Calculated properties

When wurtzite AlN with La on 8.33% of the cation sites, with the dopants confined to every second basal plane (stress-free, Al44La4N48 cell) is calculated with r²SCAN (remark: the same calculation in r2SCAN+rVV10 missed its lab check), the thickness-extensional coupling factor squared, k_t² is 4.2 %.
We ran HSE on wz-AlN:Mg,Ge with 12.5% Mg and 12.5% Ge as percentages of all cation sites (zero stress, one Al₃₆Mg₆Ge₆N₄₈ special quasirandom structure (SQS)) (remark: the same calculation in r2SCAN+rVV10 missed its lab check) and found that its thickness-extensional coupling factor squared, k_t² is 6.5 %.
We ran HSE on wz-AlN:Mg,Ta with 8.33% Mg and 4.17% Ta as percentages of all cation sites (zero stress, one Al₄₂Mg₄Ta₂N₄₈ special quasirandom structure (SQS)) (remark: the same calculation in r2SCAN+rVV10 missed its lab check) and found that its thickness-extensional coupling factor squared, k_t² is 9.6 %.
We ran r²SCAN+rVV10 on wurtzite GaN with Sr on 4.17% of the cation sites and Hf on 4.17% of the cation sites (stress-free, one quasi-random Ga44Sr2Hf2N48 cell) (remark: not checked against measurements) and found that its thickness-extensional coupling factor squared, k_t² is 2.6 %.
When La-substituted wurtzite Al₀.₆₇Sc₀.₃₃N (8.33% cation-site substitution) ((0001) film, equibiaxial strain -1%, one SQS realization, cell contents Al₂₈Sc₁₆La₄N₄₈) is calculated with r²SCAN (remark: the same calculation in r2SCAN+rVV10 missed its lab check), the thickness-extensional coupling factor squared, k_t² is 12.9 %.
When Ga-substituted wurtzite Al₀.₇₅Sc₀.₂₅N (16.7% cation-site substitution) ((0001) film, equibiaxial strain +2%, one SQS realization, cell contents Al₂₈Sc₁₂Ga₈N₄₈) is calculated with r²SCAN+rVV10 (remark: this method missed its lab check), the thickness-extensional coupling factor squared, k_t² is 21.1 %.
We ran GGA-PBEsol on wz-GaN:Ca,Ti with 16.7% Ca and 16.7% Ti as percentages of all cation sites ((0001) film, equibiaxial strain +2%, one SQS realization, cell contents Ga₃₂Ca₈Ti₈N₄₈) (remark: not checked against measurements) and found that its thickness-extensional coupling factor squared, k_t² is 8.1 %.
We ran r²SCAN on wz-AlN:Mg,V with 4.17% Mg and 2.08% V as percentages of all cation sites (zero stress, one Al₄₅Mg₂VN₄₈ special quasirandom structure (SQS)) (remark: the same calculation in r2SCAN+rVV10 missed its lab check) and found that its thickness-extensional coupling factor squared, k_t² is 6.8 %.
We ran r²SCAN on wz-AlN with In on 16.7% of all cation sites, ordered into alternate cation layers along c (fully relaxed Al₄₀In₈N₄₈ supercell) (remark: the same calculation in r2SCAN+rVV10 missed its lab check) and found that its thickness-extensional coupling factor squared, k_t² is 4.9 %.
We ran r²SCAN+rVV10 on wurtzite GaN with Sc on 25% of the cation sites ((0001) film at -3% biaxial strain, one quasi-random Ga36Sc12N48 cell) (remark: not checked against measurements) and found that its thickness-extensional coupling factor squared, k_t² is 1.5 %.
We ran r²SCAN on Ga-substituted wurtzite Al₀.₆₇Sc₀.₃₃N (8.33% cation-site substitution) (zero stress, one Al₂₈Sc₁₆Ga₄N₄₈ special quasirandom structure (SQS)) (remark: the same calculation in r2SCAN+rVV10 missed its lab check) and found that its thickness-extensional coupling factor squared, k_t² is 18.1 %.
We ran r²SCAN+rVV10 on wurtzite ZnO with Be on 8.33% of the cation sites ((0001) film at 0% biaxial strain, one quasi-random Zn44Be4O48 cell) (remark: not checked against measurements) and found that its thickness-extensional coupling factor squared, k_t² is 7.8 %.
When Ga-substituted wurtzite Al₀.₆₇Sc₀.₃₃N (8.33% cation-site substitution) ((0001) film, equibiaxial strain 0%, one SQS realization, cell contents Al₂₈Sc₁₆Ga₄N₄₈) is calculated with GGA-PBEsol (remark: the same calculation in r2SCAN+rVV10 missed its lab check), the thickness-extensional coupling factor squared, k_t² is 22.2 %.
When wurtzite GaN with Be on 4.17% of the cation sites and Ti on 4.17% of the cation sites (stress-free, one quasi-random Ga44Be2Ti2N48 cell) is calculated with GGA-PBEsol (remark: not checked against measurements), the thickness-extensional coupling factor squared, k_t² is 1.4 %.
When Gd-substituted wurtzite GaN (8.33% cation-site substitution) (zero stress, one Ga₄₄Gd₄N₄₈ special quasirandom structure (SQS)) is calculated with r²SCAN+rVV10 (remark: not checked against measurements), the thickness-extensional coupling factor squared, k_t² is 3.1 %.
We ran r²SCAN on wurtzite GaN with Li on 12.5% of the cation sites and Si on 25% of the cation sites (stress-free, one quasi-random Ga30Si12Li6N48 cell) (remark: not checked against measurements) and found that its thickness-extensional coupling factor squared, k_t² is 1.4 %.